Within r²SCAN, a Sn dopant on a Tl site (10-fold site) in tetragonal thallium monosulfide (space group No. 140) (1-in-16 replacement) is found to have a lattice constant a of 7.755 Å, a lattice constant c of 6.930 Å, a mean distance from the doped site to its 10 nearest neighbours of 3.267 Å and a change in volume per atom of -2.642 %.
Within SevenNet-l3i5 (machine-learned potential), the (0001) surface of SiGe (space group R-3m) (12.9 Å film, hydrogen-capped) is found to have a surface energy relative to the bulk and H2 molecules of 0.256 J/m².
Within PET-OMAD-S (machine-learned potential), the (010) surface of HfZrNbN3 (space group Imm2) (4.5 Å film) is found to have a surface energy of 1.34 J/m2.
Within LDA, a Sb dopant on a Ta site (site 3 of 3) in trigonal TaMoCN (space group No. 156) (dopant: Sb, 16.7%) is found to have a density of states within about 0.4 eV of the Fermi level of 0.388 states/eV per atom.
Within LDA, rhombohedral GeSb2Se4 (space group No. 160) is found to have a volume of 24.4 Å³/atom.
cubic CoAu3 (space group No. 221) was studied in PET-OMat-S (machine-learned potential) (remark: not the ground state), where its shear modulus (Hill average) equals 20.49 GPa, its Young's modulus (Hill average) equals 58.48 GPa, its energy of mixing from Au and Co in the Fm-3m structure equals 202.0 meV/atom, its Poisson's ratio (Hill average) equals 0.427, its longitudinal speed of sound in a polycrystal equals 3.136 km/s and its transverse speed of sound in a polycrystal equals 1.121 km/s.
tetragonal HfZrSiGeO8 (space group No. 82) was studied in SCAN (remark: doubtful: it includes the strain energy of another functional's geometry), where its energy of mixing from HfZrGe2O8 and HfZrSi2O8 in the I-4 structure equals 4.746 meV/atom.
Within PBE+D4, orthorhombic ordered AlP0.5Sb0.5 (space group No. 31) is found to have a volume of 24.3 Å³/atom.